HSE run on KInIBr2 (P1) finished: calculated band gap Eg = 1.85 eV
HSEsol run on HfCu₂(10-11) surface (No. 191), 11.2 Å thick film finished: calculated band gap Eg = 0.00 eV
HISS run on ordered Sn₀.₈Ge₀.₂S₀.₈Se₁.₂ (No. 8) finished: calculated band gap Eg = 1.31 eV
r²SCAN+SOC run on Au₈Ag₃Al₂ (No. 65) finished: calculated band gap Eg = 0.00 eV
GGA-PBEsol run on Zr₂MoB₆(10-10) surface (No. 191), 9.3 Å thick film finished: calculated band gap Eg = 0.00 eV
HSE run on Hf5Mn4Ga (P4/mmm), (110) surface, 6.7 Å film finished: calculated band gap Eg = 0.00 eV
HSE run on LiTbSe₂ (No. 166) finished: calculated band gap Eg = 2.13 eV
HISS run on Rh₂ZnB(110) surface (No. 63), 13.9 Å thick film finished: calculated band gap Eg = 0.00 eV
GGA-PBEsol run on Zn3CdO8 (R-3) finished: calculated band gap Eg = 1.95 eV
HSE run on In₂Al₂NAs₃ (No. 115) finished: calculated band gap Eg = 0.48 eV
HISS run on Y₂Ni₂Se (No. 166) finished: calculated band gap Eg = 0.00 eV
GGA-PBEsol run on DyCuAs₂ (No. 129) finished: calculated band gap Eg = 0.00 eV